* Ba3Sc(CO3)F7 [Cmcm], CB electrons: HSE06+SOC (remark: The electrons are so heavy that they may hop rather than move in bands, which the calculation assumes) max. power factor/τ (T = 900 K) 2.9 ×10¹⁰ W/(m K² s)
* AgCu2SbS4 [I-42m], mobile holes (h⁺): HSE06+SOC maximum PF/τ at 300 K with a Seebeck coefficient of at least 100 μV/K in magnitude 12 ×10¹⁰ W/(m K² s)
* Ba3Sc2O5F2 [I4/mmm], CB electrons: HSE06+SOC maximum PF/τ at 300 K with a Seebeck coefficient of at least 100 μV/K in magnitude 5.2 ×10¹⁰ W/(m K² s)
* AlPSe4 [P-42c], mobile holes (h⁺): r2SCAN+SOC maximum PF/τ at 300 K with a Seebeck coefficient of at least 100 μV/K in magnitude 3.5 ×10¹⁰ W/(m K² s)
* β-HfB2O5, mobile holes (h⁺): r2SCAN+SOC max. power factor/τ (T = 300 K) 15 ×10¹⁰ W/(m K² s), max. power factor/τ (T = 600 K) 19 ×10¹⁰ W/(m K² s), max. power factor/τ (T = 900 K) 19 ×10¹⁰ W/(m K² s)
* CsDyS2 [R-3m], mobile holes (h⁺): r2SCAN+SOC max. power factor/τ (T = 300 K) 9.4 ×10¹⁰ W/(m K² s)
* beta-As2Te3, CB electrons: r2SCAN+SOC (remark: The undoped crystal's own electrons and holes change the coefficient by 10 μV/K or more up to 10¹⁸ per cm³ at 300 K, up to 10¹⁹ at 600 K and up to 10²⁰ at 900 K, and the second set's often at heavier doping and lower temperature too. Those values hang on the gap, and on giving electrons and holes the same relaxation time. r2SCAN usually makes a gap too narrow. HSE06 gives these bands a gap of 0.38 eV) max. power factor/τ (T = 300 K) 19 ×10¹⁰ W/(m K² s)
* Ruddlesden–Popper Ba3Sn2O7, mobile holes (h⁺): HSE06+SOC max. power factor/τ (T = 300 K) 21 ×10¹⁰ W/(m K² s), max. power factor/τ (T = 600 K) 29 ×10¹⁰ W/(m K² s), max. power factor/τ (T = 900 K) 37 ×10¹⁰ W/(m K² s)
* ordered Hg0.8Zn0.2Te [R3m], mobile holes (h⁺): r2SCAN+SOC (remark: The undoped crystal's own electrons and holes change the coefficient by 10 μV/K or more up to 10¹⁹ per cm³ at 300 K, up to 10¹⁹ at 600 K and up to 10²⁰ at 900 K, and the second set's often at heavier doping and lower temperature too. Those values, of which some even have their sign reversed, hang on the overlap, and on giving electrons and holes the same relaxation time. r2SCAN can close a real gap) max. power factor/τ (T = 300 K) 2.4 ×10¹⁰ W/(m K² s), max. power factor/τ (T = 600 K) 8.8 ×10¹⁰ W/(m K² s), max. power factor/τ (T = 900 K) 19 ×10¹⁰ W/(m K² s)
* MgHfF6 [Fm-3m], CB electrons: HSE06+SOC max. power factor/τ (T = 300 K) 3.2 ×10¹⁰ W/(m K² s), max. power factor/τ (T = 600 K) 9.1 ×10¹⁰ W/(m K² s), max. power factor/τ (T = 900 K) 16 ×10¹⁰ W/(m K² s)
* Bi2Ge3S6 [C2/m], CB electrons: HSE06+SOC max. power factor/τ (T = 300 K) 4.2 ×10¹⁰ W/(m K² s), max. power factor/τ (T = 600 K) 9.0 ×10¹⁰ W/(m K² s), max. power factor/τ (T = 900 K) 16 ×10¹⁰ W/(m K² s)
* KNbF6 [P42/mcm], holes: r2SCAN+SOC (remark: The holes are so heavy that they may hop rather than move in bands, which the calculation assumes) max. power factor/τ (T = 600 K) 8.5 ×10¹⁰ W/(m K² s), max. power factor/τ (T = 900 K) 9.2 ×10¹⁰ W/(m K² s)
* KAs4O6(N3) [P6/mmm], CB electrons: r2SCAN+SOC max. power factor/τ (T = 300 K) 4.4 ×10¹⁰ W/(m K² s)
* Ba5Bi2O10 [Cc], CB electrons: r2SCAN+SOC max. power factor/τ (T = 300 K) 3.0 ×10¹⁰ W/(m K² s), max. power factor/τ (T = 600 K) 6.2 ×10¹⁰ W/(m K² s), max. power factor/τ (T = 900 K) 7.7 ×10¹⁰ W/(m K² s)
* Sr6SnO8 [Fm-3m], mobile holes (h⁺): HSE06+SOC max. power factor/τ (T = 300 K) 24 ×10¹⁰ W/(m K² s), max. power factor/τ (T = 600 K) 34 ×10¹⁰ W/(m K² s), max. power factor/τ (T = 900 K) 39 ×10¹⁰ W/(m K² s)
* GeSb2Se4 [R-3m], CB electrons: r2SCAN+SOC (remark: The undoped crystal's own electrons and holes change the coefficient by 10 μV/K or more up to 10¹⁹ per cm³ at 600 K and up to 10¹⁹ at 900 K, and the second set's often at heavier doping and lower temperature too. Those values, of which some even have their sign reversed, hang on the gap, and on giving electrons and holes the same relaxation time. r2SCAN usually makes a gap too narrow. HSE06 gives these bands a gap of 0.30 eV) maximum PF/τ at 600 K with a Seebeck coefficient of at least 100 μV/K in magnitude 46 ×10¹⁰ W/(m K² s)
* SrCuSbTe3 [P21/m], CB electrons: r2SCAN+SOC (remark: The undoped crystal's own electrons and holes change the coefficient by 10 μV/K or more up to 10¹⁸ per cm³ at 600 K and up to 10¹⁹ at 900 K, and the second set's often at heavier doping and lower temperature too. Those values hang on the gap, and on giving electrons and holes the same relaxation time. r2SCAN usually makes a gap too narrow. HSE06 gives these bands a gap of 0.89 eV) max. power factor/τ (T = 900 K) 18 ×10¹⁰ W/(m K² s)
* Ru4Al3B2 [P4/mmm], mobile holes (h⁺): HSE06+SOC max. power factor/τ (T = 600 K) 0.073 ×10¹⁰ W/(m K² s), max. power factor/τ (T = 900 K) 0.34 ×10¹⁰ W/(m K² s)
* CdSe [R3m], holes: r2SCAN+SOC (remark: The undoped crystal's own electrons and holes change the coefficient by 10 μV/K or more up to 10¹⁸ per cm³ at 900 K, and the second set's often at heavier doping and lower temperature too. Those values hang on the gap, and on giving electrons and holes the same relaxation time. r2SCAN usually makes a gap too narrow. HSE06 gives these bands a gap of 1.44 eV) maximum PF/τ at 600 K with a Seebeck coefficient of at least 100 μV/K in magnitude 16 ×10¹⁰ W/(m K² s)
* AlSiSe [R-3m], mobile holes (h⁺): r2SCAN+SOC maximum PF/τ at 600 K with a Seebeck coefficient of at least 100 μV/K in magnitude 23 ×10¹⁰ W/(m K² s)
* davidlloydite (Zn3(AsO4)2·4H2O), mobile holes (h⁺): HSE06+SOC (remark: The holes are so heavy that they may hop rather than move in bands, which the calculation assumes) max. power factor/τ (T = 300 K) 12 ×10¹⁰ W/(m K² s), max. power factor/τ (T = 600 K) 14 ×10¹⁰ W/(m K² s), max. power factor/τ (T = 900 K) 14 ×10¹⁰ W/(m K² s)
* Ba2MgAsP [Cmc21], CB electrons: r2SCAN+SOC maximum PF/τ at 900 K with a Seebeck coefficient of at least 100 μV/K in magnitude 32 ×10¹⁰ W/(m K² s)
* ordered InSe0.75S0.25 [P63mc], CB electrons: r2SCAN+SOC max. power factor/τ (T = 300 K) 1.5 ×10¹⁰ W/(m K² s), max. power factor/τ (T = 600 K) 3.8 ×10¹⁰ W/(m K² s)
* Ga2TeS2 [I41md], electrons: HSE06+SOC maximum PF/τ at 300 K with a Seebeck coefficient of at least 100 μV/K in magnitude 13 ×10¹⁰ W/(m K² s)
* BiSb3Te6 [R3m], electrons: r2SCAN+SOC (remark: The undoped crystal's own electrons and holes change the coefficient by 10 μV/K or more up to 10¹⁹ per cm³ at 300 K, up to 10¹⁹ at 600 K and up to 10²⁰ at 900 K, and the second set's often at heavier doping and lower temperature too. Those values, of which some even have their sign reversed, hang on the gap, and on giving electrons and holes the same relaxation time. r2SCAN usually makes a gap too narrow. HSE06 gives these bands a gap of 0.13 eV) max. power factor/τ (T = 300 K) 5.2 ×10¹⁰ W/(m K² s), max. power factor/τ (T = 600 K) 20 ×10¹⁰ W/(m K² s), max. power factor/τ (T = 900 K) 36 ×10¹⁰ W/(m K² s)
* ordered MoSe1.5S0.5 [P-6m2], mobile holes (h⁺): r2SCAN+SOC (remark: The undoped crystal's own electrons and holes change the coefficient by 10 μV/K or more up to 10¹⁹ per cm³ at 600 K and up to 10¹⁹ at 900 K, and the second set's often at heavier doping and lower temperature too. Those values, of which some even have their sign reversed, hang on the gap, and on giving electrons and holes the same relaxation time. r2SCAN usually makes a gap too narrow) max. power factor/τ (T = 300 K) 5.9 ×10¹⁰ W/(m K² s), max. power factor/τ (T = 600 K) 20 ×10¹⁰ W/(m K² s), max. power factor/τ (T = 900 K) 37 ×10¹⁰ W/(m K² s)
* Bi4In2S9 [P-3c1], CB electrons: r2SCAN+SOC (remark: The undoped crystal's own electrons and holes change the coefficient by 10 μV/K or more up to 10¹⁹ per cm³ at 900 K, and the second set's often at heavier doping and lower temperature too. Those values hang on the gap, and on giving electrons and holes the same relaxation time. r2SCAN usually makes a gap too narrow. HSE06 gives these bands a gap of 0.86 eV) max. power factor/τ (T = 300 K) 5.3 ×10¹⁰ W/(m K² s), max. power factor/τ (T = 600 K) 11 ×10¹⁰ W/(m K² s), max. power factor/τ (T = 900 K) 16 ×10¹⁰ W/(m K² s)
* Sr5P3F [P63/mcm], CB electrons: HSE06+SOC max. power factor/τ (T = 300 K) 15 ×10¹⁰ W/(m K² s), max. power factor/τ (T = 600 K) 26 ×10¹⁰ W/(m K² s), max. power factor/τ (T = 900 K) 37 ×10¹⁰ W/(m K² s)
* MgZn4Te5 [P3m1], holes: HSE06+SOC maximum PF/τ at 300 K with a Seebeck coefficient of at least 100 μV/K in magnitude 3.2 ×10¹⁰ W/(m K² s)
* Sr2SnBiP [P21/m], CB electrons: HSE06+SOC maximum PF/τ at 900 K with a Seebeck coefficient of at least 100 μV/K in magnitude 31 ×10¹⁰ W/(m K² s)
* BaRh2Si9 [C2/c], mobile holes (h⁺): HSE06+SOC max. power factor/τ (T = 300 K) 22 ×10¹⁰ W/(m K² s), max. power factor/τ (T = 900 K) 63 ×10¹⁰ W/(m K² s)
* ordered Bi2Te1.5S1.5 [R3m], CB electrons: HSE06+SOC maximum PF/τ at 900 K with a Seebeck coefficient of at least 100 μV/K in magnitude 4.6 ×10¹⁰ W/(m K² s)